Compound	Symmetry	Functional	Result
Heusler UAu₂In	-	DFT-r2SCAN	CIELAB lightness 81; CIELAB red-green coordinate a* 2; CIELAB b* (+ yellow, − blue) 13; CIELAB chroma 13
Y₃ZrFe₈	R3m	DFT-r2SCAN	volume magnetization μ0M 0.84 T; spin polarization ratio at the Fermi level -54 %